Computed values

compound; symmetry; theory; calculated lowest direct bandgap [eV]
monoclinic BiLuCl6; C2, no. 5; DFT-HSE06; 5.05
triclinic Cr2Al2S5; P1, no. 1; DFT-r2SCAN; 0.29